Computed values

Cs2PdHgBr6 (I4/mmm) by LDA → absorption edge at α = 10 μm⁻¹ 1.633 eV, R at 589 nm 23.76 %, index of refraction n for 589 nm light 2.690, imaginary refractive index (589 nm) 0.704, index of refraction n for 193 nm light 1.970, imaginary refractive index (193 nm) 0.727